DFT results

trigonal HfP2Pt2 (space group P-3m1, #164) was studied in WC, where its density of states N(E) averaged over approximately E_F ± 0.2 eV equals 0.494 states/eV per atom. hexagonal PbPtSr (space group P-6m2, #187) was studied in r²SCAN, where its density of states N(E) averaged over approximately E_F ± 0.2 eV equals 0.508 states/eV per atom, its average Fermi velocity equals 6.627 10⁵ m/s and its ΔE relative to P213 equals -8.05 meV/atom. Within rSCAN, AlB2-type B2Nb (space group P6/mmm, #191) is found to have a density of states N(E) averaged over approximately E_F ± 0.2 eV of 0.327 states/eV per atom and an average Fermi velocity of 8.520 10⁵ m/s. hexagonal CuPbSc (space group P-62m, #189) was studied in r²SCAN, where its density of states N(E) averaged over approximately E_F ± 0.2 eV equals 0.178 states/eV per atom. monoclinic In2STe2 (space group P2/m, #10) was studied in HSE06+D3(BJ), where its density of states N(E) averaged over approximately E_F ± 0.2 eV equals 0.220 states/eV per atom. Within vdW-DF, orthorhombic LaPb2Pd (space group Cmcm, #63) (at the lattice parameters of LaPdSn2) is found to have a density of states N(E) averaged over approximately E_F ± 0.2 eV of 0.471 states/eV per atom. tetragonal Pt3RuSi4Zr2 (space group P-4m2, #115) was studied in r²SCAN, where its density of states N(E) averaged over approximately E_F ± 0.2 eV equals 0.325 states/eV per atom. Within OFR2, rhombohedral AgMnTe2 (space group R3m, #160) (remark: not the ground state) is found to have a density of states N(E) averaged over approximately E_F ± 0.2 eV of 0.378 states/eV per atom, an average Fermi velocity of 4.497 10⁵ m/s, a DOS spin polarization near E_F of 93.47 % and a highest spin moment of any atom of 3.868 Bohr magnetons. tetragonal CuV (space group P4/mmm, #123) was studied in LDA, where its density of states N(E) averaged over approximately E_F ± 0.2 eV equals 1.240 states/eV per atom and its average Fermi velocity equals 3.668 10⁵ m/s. Within GGA-PBEsol, vacancy-ordered double perovskite Br6K2Os (uniaxial [111] strain of -2%) is found to have a density of states N(E) averaged over approximately E_F ± 0.2 eV of 0.521 states/eV per atom, a DOS spin polarization near E_F of -95.11 %, a highest spin moment of any atom of 1.282 Bohr magnetons, an E(ε) − E(0) of 1.026 meV/atom and a uniaxial stress σ (positive in tension) of -0.497 GPa. Within LDA, cubic AgAlCuTi (space group F-43m, #216) is found to have a density of states N(E) averaged over approximately E_F ± 0.2 eV of 0.482 states/eV per atom and an average Fermi velocity of 4.444 10⁵ m/s. Within HISS, MgErCu2 (space group Fm-3m) (remark: not the ground state) is found to have a density of states N(E) averaged over approximately E_F ± 0.2 eV of 2.143 states/eV per atom, a DOS spin polarization near E_F of -72.33 % and a highest spin moment of any atom of 2.901 Bohr magnetons.